Computed values

substitutional Ta on Si sites at the (131) twin boundary of C54-TiSi$_{2}$ (substituting on the most open Si site, one solute atom per 0.73 nm², with a the shortest axis and c the longest) was studied in r²SCAN (remark: not checked against measurements), where its segregation energy from a substitutional site in bulk TiSi2 (negative if bound) equals -0.46 eV. Within r²SCAN, Sb-for-Si substitutional defect at the coincidence heterointerface between C54 TiSi$_{2}$(001) and N-terminated TiN(111) (1 solute per 1.38 nm², 7:19 surface-cell coincidence, twist 4.2°, TiN strain -3.1% and -3.6%, axes set so that a < b < c) (remark: not checked against measurements; an idealized interface, with no sites tried inside the TiN) is found to have a segregation energy from a substitutional site in bulk TiSi2 (negative if bound) (most stable site) of -0.86 eV. P substituting for Ti at the coincidence interface of C54 TiSi$_{2}$(001) with two sheets of graphene (substituting for Ti 1.4 Å from the interface plane, one solute atom per 0.59 nm², matched at 1:4 surface cells, rotated by 0.1°, graphene strained by -2.8% and -3.4%, with a the shortest axis and c the longest) was studied in r²SCAN+rVV10 (remark: not checked against measurements; an idealized interface, with no sites tried inside the graphene), where its segregation energy from a substitutional site in bulk TiSi2 (negative if bound) equals -2.59 eV. As_Si at the coincidence-site interface between C54 TiSi$_{2}$(001) and wz-AlN(000-1) terminated by N (1 solute per 0.79 nm², 4:9 surface-cell coincidence, twist 0.1°, AlN strain 2.5% and 1.9%, axes set so that a < b < c) was studied in r²SCAN (remark: not checked against measurements; an idealized interface, with no sites tried inside the AlN), where its segregation energy from a substitutional site in bulk TiSi2 (negative if bound) (most stable site) equals -0.32 eV. Within r²SCAN, Al in place of Si at the coincidence-lattice heterointerface of C54 TiSi$_{2}$(001) and Ta-terminated WC-type TaN(0001) (substituting on the most compressed Si site, one solute atom per 1.38 nm², matched at 7:19 surface cells, rotated by 4.2°, TaN strained by -1.2% and -1.8%, with a the shortest axis and c the longest) (remark: not checked against measurements; an idealized interface, with no sites tried inside the TaN; the host has moments that may be an artifact) is found to have a segregation energy from a substitutional site in bulk TiSi2 (negative if bound) of 0.07 eV.